First-principles data

Q: What does DFT (PBEsol) give for TiMoC (I-4m2)?
A: The bulk modulus is 212 GPa.

Q: What does DFT (PBEsol) give for Mg4Ag4BiSb3 (P-43m)?
A: The bulk modulus is 65 GPa.

Q: What does PET-OMat-S (machine-learned potential) give for calcite-type GaBO3?
A: The bulk modulus is 177 GPa.

Task: estimate the DFT (PBEsol) result for ordered Sc0.5Al0.5N (P3m1) (-3% (0001) biaxial strain).
Answer: bulk modulus 185 GPa

Q: What does PET-OMat-S (machine-learned potential) give for PbMg3Se4 (Pm-3m)?
A: The bulk modulus is 57 GPa.

Q: What does PET-OMAD-S (machine-learned potential) give for Ti2TaC2N (P-3m1)?
A: The bulk modulus is 267 GPa.

Q: What does DFT (PBEsol) give for Mg2BaSb2 (C2/m)?
A: The bulk modulus is 40 GPa.

Q: What does DFT (PBEsol) give for NbTaMoC3 (I4mm)?
A: The bulk modulus is 337 GPa.

Task: estimate the DFT (PBEsol) result for AuAg2Pd (P-6m2).
Answer: bulk modulus 152 GPa

Q: What does DFT (PBEsol) give for Rh4AlZn3 (Im-3m)?
A: The bulk modulus is 204 GPa.

Task: estimate the PET-OMAD-S (machine-learned potential) result for CsCl-type OsHf.
Answer: bulk modulus 217 GPa

Task: estimate the DFT-LDA result for ordered Cs0.5Rb0.5I (P4/mmm).
Answer: bulk modulus 14 GPa